When Zn(HSeO3)2(H2O)4 (phase not stated) is measured, the density is 2.68 g/cm³ (directly measured density).
Task: estimate the r2SCAN+rVV10 result for Zn(HSeO3)2·4H2O [C2/c].
Answer: energy above hull 2 meV/atom, cohesive energy 3.63 eV/atom and density 2.76 g/cm³

Q: What does r2SCAN give for CaNi4Cu [F-43m]?
A: The unscreened plasma energy of free electrons is 3.56 eV, the lowest plasmon is 9.55 eV, the plasmonic quality −ε1/ε2 at 633 nm is 0.28, the sunlight absorbed by an opaque piece is 36 %, the daylight through a 10 nm film is 22 % and the mean interband ε2 from 800 to 2500 nm is 47.

Task: estimate the r2SCAN+rVV10 shifted to the HSE06 gap result for antiperovskite Rb$_{3}$AuO.
Answer: refractive index at long wavelengths 2.09, electronic permittivity 4.38, refractive index at 589 nm 1.81, onset of direct absorption at 1 per μm 1.08 eV, calculated onset above band gap 0.09 eV and onset of direct absorption at 10 per μm 3.89 eV

Task: estimate the r2SCAN result for trigonal Rb$_{2}$Pu(PO$_{4}$)$_{2}$ [P$\bar{3}$, trigonal].
Answer: sizes of spin moments (with spin-orbit coupling, Pu) 3.41 μB and net spin moment (with spin-orbit coupling) 3.84 μB per formula unit

Q: What does r2SCAN give for hexagonal Ti-Pt-Ga-Al compound Ti$_{2}$Pt$_{2}$GaAl [P$\bar{6}$m2, hexagonal]?
A: The shear modulus is 61.5 GPa, the Young's modulus is 165 GPa, the Poisson ratio is 0.34, the density is 10.5 g/cm³, the hydrostatic bulk modulus is 165 GPa and the universal anisotropy index is 0.74.

Q: What does r2SCAN+U give for monoclinic lithium iron titanium oxide Li$_{2}$FeTiO$_{4}$ [Cc, monoclinic]?
A: The magnetic moment is 0.00 μB/atom.

Q: What does r2SCAN+rVV10 give for C8H6Br2Cl2CuN4 [P21/c]?
A: The elastic constant (C44) is 18.2 GPa, the elastic constant (C55) is 5.2 GPa, the elastic constant (C66) is 4.0 GPa, the elastic constant (C15) is -0.3 GPa, the elastic constant (C25) is -1.5 GPa and the elastic constant (C35) is -1.4 GPa.

Q: What does r2SCAN give for triclinic Li$_{5}$Ca$_{9}$(BO$_{3}$)$_{7}$F$_{2}$ [P1, triclinic]?
A: The nearest neighbours (B–O) is 1.36 Å, the nearest neighbours (Li–F) is 1.84 Å, the nearest neighbours (Li–O) is 1.87 Å and the nearest neighbours (Ca–O) is 2.29 Å.

Task: estimate the r2SCAN result for orthorhombic Ca-Ga-Al compound Ca$_{3}$Ga$_{2}$Al$_{9}$ [Immm, orthorhombic].
Answer: elastic constant (C44) 38.4 GPa, elastic constant (C55) 34.9 GPa and elastic constant (C66) 29.3 GPa

Task: estimate the r2SCAN+rVV10 result for monoclinic tin iridium sulfide SnIrS$_{4}$ [C2/m, monoclinic].
Answer: plasma frequency 2.39 eV, rms Fermi velocity 2.31 ×10⁵ m/s, resistivity times mean free path 22.1 ×10⁻¹⁶ Ω m², lowest plasma frequency 1.42 eV, highest plasma frequency 3.13 eV and resistivity times mean free path along best axis 13.8 ×10⁻¹⁶ Ω m²

Q: What does r2SCAN give for rhombohedral silver zinc fluoride Ag$_{6}$ZnF$_{12}$ [R$\bar{3}$, rhombohedral]?
A: The mean Bader charge (Ag) is 1.13 e, the mean Bader charge (Zn) is 1.55 e and the mean Bader charge (F) is -0.69 e.

Q: What does r2SCAN give for Zr4Ru7Ge6 [Im-3m]?
A: The bulk over shear modulus is 1.75, the longitudinal sound speed is 6.19 km/s, the transverse sound speed is 3.53 km/s, the mean sound speed is 3.92 km/s, the Debye temperature is 465 K and the minimum lattice thermal conductivity is 1.2 W/(m K).